1. sulfur at the coincidence-lattice interface between Ru(0001) and the O-terminated (0001) face of α-quartz SiO₂, most favorable segregation site, 1 solute per 0.82 nm², supercell with 13:4 surface cells, rotation angle 13.9°, in-plane strains in SiO₂ of -0.9% and -0.9%: DFT (r2SCAN) (remark: an idealized interface, with no sites tried inside the SiO2) minimum S-Ru distance from the solute 2.33 Å, minimum S-O distance from the solute 3.15 Å, net Bader charge of the S solute -0.54 e, volume of the Voronoi polyhedron around the S solute 15.6 Å³